Simulation summary

We ran r2SCAN on hexagonal barium chromium tantalum oxide (Ba2CrTaO6) (space group P63/mmc) and found that its net magnetic moment μ is 0.00 μ_B/atom.
We ran r2SCAN on the (103) surface of ScZr2N3 (space group Immm) and found that its WF is 2.01 eV.
When Sc3InO6 (space group R3) is calculated with r2SCAN, the calculated density is 4.80 g/cm³, the E_hull (compound itself excluded from the hull) is 44 meV atom⁻¹ and the energy of cohesion is 6.46 eV/atom.
We ran r²SCAN+rVV10 on rhombohedral barium cyanate (space group R-3c) and found that its shear modulus G is 10 GPa and its modulus of elasticity in tension is 29 GPa.
We ran PBEsol on tetragonal osmium zinc tin antimonide (OsZn15Sn16Sb32) (space group P-4) and found that its shear modulus G is 22 GPa and its modulus of elasticity in tension is 56 GPa.
When orthorhombic TiAsTe (space group Immm) is calculated with r²SCAN+rVV10, the formation energy is -0.79 eV/atom.
We ran r²SCAN+rVV10 on CdSnBiAs (space group Cc) and found that its net magnetic moment μ is 0.00 μ_B/atom.
When rhombohedral BiAlO3 is calculated with HSE06, the computed band gap E_g is 4.22 eV.
We ran r2SCAN on a (110) slab of trigonal strontium hafnium molybdenum oxide (Sr24Hf5MoO36) (space group P-3) and found that its surface energy σ is 0.86 J m-2.
We ran r2SCAN on monoclinic rubidium thallium lead oxide (Rb2Tl2PbO6) (space group C2/m) and found that its average volume per atom is 18.0 Å³/atom.
When Sc3Cu (space group Pnma) is calculated with r2SCAN, the net magnetic moment μ is 0.00 μ_B/atom.
When a H interstitial defect in monoclinic yttrium carbide (Y4C7) (space group P21/c) is calculated with r2SCAN, the H binding energy (one added atom) is 0.37 eV, the effective volume of one added hydrogen atom is 0.9 Å^3 and the net cell magnetic moment change ΔM for one added H atom is 0.00 μ_B.
We ran r²SCAN+rVV10 on the (110) surface of CuHg2BSe4 (space group I-42m) (remark: perhaps lowered by a distortion) and found that its surface energy σ is 0.39 J m-2.
We ran r2SCAN on a (310) slab of orthorhombic intermetallic Sr2Ag2Al (space group Immm) and found that its surface energy σ is 0.70 J m-2.
When a (301) slab of cubic strontium niobium oxide (Sr3Nb4O12) (space group Im-3) is calculated with r²SCAN+rVV10, the surface energy σ is 1.53 J m-2.
We ran r²SCAN, of the electrons alone, at long wavelengths on Ruddlesden-Popper Ba2SnO4 (space group I4/mmm) and found that its double refraction is 0.027 and its refractive index is 1.997.
We ran r2SCAN on tetragonal intermetallic SrCu9Sn4 (space group I4/mcm) and found that its formation energy is -0.15 eV/atom.
We ran r2SCAN on a (210) slab of antiperovskite Mg3SbN and found that its surface energy σ is 1.11 J m-2.
We ran r2SCAN on titanium tin carbide MAX phase and found that its calculated density is 6.32 g/cm³, its E_hull (compound itself excluded from the hull) is -40 meV atom⁻¹, its energy of cohesion is 5.86 eV/atom and its density of states at the Fermi energy is 0.43 per eV per atom. Experiment gives it a density of 6.36 g/cm³ (211 MAX phase, theoretical density from lattice parameters).
When tetragonal Ni11Ge2Se4 (space group P-4m2) is calculated with r²SCAN+rVV10, the shear modulus G is 43 GPa and the modulus of elasticity in tension is 110 GPa.
When hexagonal intermetallic LaRhIn (space group P-62m) is calculated with r2SCAN, the net magnetic moment μ is 0.00 μ_B/atom.
When BaBAsO5 (space group P3121) is calculated with TASK, the computed difference between the minimum direct gap and the fundamental gap with the TASK functional is 0.00 eV.
We ran r²SCAN+rVV10 on MgO (space group Fm-3m) and found that its conduction-band density of states effective mass is 0.37 m_e, its hole DOS mass is 4.96 m_e, its electron effective mass in the lightest direction is 0.38 m_e, its electron effective mass in the heaviest direction is 0.38 m_e, its energy separation between the CBM and the opposite-spin conduction band edge is 0.00 eV and its minimum splitting between the top two valence bands near the VBM is 0.00 eV.
We ran r²SCAN+rVV10 on monoclinic gadolinium copper sulfide (GdCuS2) (space group P21/c) (remark: the magnetic order is undecided) and found that its net magnetic moment μ is 0.00 μ_B/atom.